DFT results

[MACE-MPA-0 (machine-learned potential)] CdPb₂Se₄Zn [Pmmm] (remark: without LO-TO splitting): highest optical phonon frequency at Γ = 162 cm^-1
[BEEF-vdW] Ag₃Mn₂ [I4/mmm] (remark: not the ground state): net spin moment = 1.65 Bohr magnetons per atom
[GW (G0W0 from HSE06)] ordered SnSe₀.₅Te₀.₅ [Pmn2₁], +2.4% uniaxial strain along [100], other dimensions held: calculated lowest direct band-gap energy E_dir = 1.166 eV
[r2SCAN] Cs2PtSb2 [Cmcm]: a-axis length = 7.650 Å, b-axis length = 15.05 Å, unit cell dimension c = 6.992 Å, calculated density = 5.812 g/cc, average nearest-neighbour interatomic distance = 3.064 Å
[HSE06+D3(BJ)] CH₄N₂Te [P2₁2₁2]: conduction-band effective mass = 1.33 m_0
[LDA] AlGaS₂Te [Cc] (remark: doubtful: it includes the strain energy of another functional's geometry): relative energy vs. Pmm2 ordering = -0.138 meV per atom
[r2SCAN] Si₂Ta [Pnma]: DOS within ~0.4 eV of E_F = 0.374 states/eV per atom
[PBEsol] Cs3RbF4 [Im-3m]: atomic volume = 22.2 Å³ per atom
[PET-MAD-S 1.6 (machine-learned potential)] AgIn₂NaSe₄ [Ama2]: highest Γ-point phonon frequency of the simulation cell = 262.0 cm^-1, relative energy vs. I4̄ ordering = 66.26 meV per atom
[PBEsol] Ca₂Co₂Cu [Immm]: calculated density = 4.905 g/cc, average nearest-neighbour interatomic distance = 2.577 Å, a-axis length = 4.277 Å, b-axis length = 4.684 Å, unit cell dimension c = 8.841 Å, mean Co-site bond distance (CN = 4) = 2.393 Å
[PBEsol] AcLaSeTe₃Tl₂ [C2/m], +1% biaxial strain in the (001) plane: atomic volume = 36.4 Å³ per atom
[HSE06] Ca2BiInS5 [Cmc21], at 2 GPa: distance from S to its farthest first-shell neighbor = 3.355 Å, volume change = -3.758 %
[PBEsol+DMFT] CoGa₅La₃ [P6̄2m]: largest local d moment surviving at long times in the paramagnet = 0.218 Bohr magnetons, largest instantaneous d-shell magnetic moment = 1.477 Bohr magnetons, m*/m_band = 1.135
[r2SCAN] C₄HfSiV₂ [P3m1], at 8 GPa: DOS within ~0.2 eV of E_F = 0.574 states/eV per atom
[r2SCAN] As₄CoNiV₂ [P3̄m1]: DOS within ~0.2 eV of E_F = 0.605 states/eV per atom
[PBEsol] ordered Sn₀.₅Si₀.₅C [Pmm2]: DOS within ~0.2 eV of E_F = 0.335 states/eV per atom, mean Fermi speed = 6.742 10⁵ m/s
[PBEsol] GeNiY [P6₃/mmc]: atomic volume = 17.7 Å³ per atom
[r2SCAN] Hf₂Si₄TaW₄Zr [Amm2]: atomic volume = 15.9 Å³ per atom
[r2SCAN] CuS₂Y [P4̄m2]: threshold energy for strong absorption (10 per micrometer) = 2.505 eV, reflectivity R(λ = 589 nm) = 27.05 %, refractive index at 589 nm = 3.164, absorption index k at 589 nm = 0.091, refractive index at 193 nm = 2.166, absorption index k at 193 nm = 1.482
[PET-OMat-S+D3(BJ) (machine-learned potential)] Ga₂MgSSe₃ [P1]: frequency of the lowest Γ-point optical mode (negative values denote imaginary frequencies) = 80.63 cm^-1
[PBEsol0] C₃H₅NTe₂ [P1̄], at 1 GPa: calculated lowest direct band-gap energy E_dir = 3.467 eV
[PBEsol] Sn₃Te₄ [C2/m]: a-axis length = 7.421 Å, b-axis length = 4.261 Å, unit cell dimension c = 13.80 Å, calculated density = 6.679 g/cc, average nearest-neighbour interatomic distance = 3.005 Å, lattice parameter β (conventional cell) = 99.02 °
[r2SCAN+rVV10] BaCuGa₃ [I4mm]: DOS within ~0.2 eV of E_F = 0.390 states/eV per atom
[SevenNet-l3i5 (machine-learned potential)] AlCo₂Mo [Fm3̄m]: second-order elastic constant C11 = 176.6 GPa, second-order elastic constant C12 = 215.9 GPa, second-order elastic constant C44 = 75.87 GPa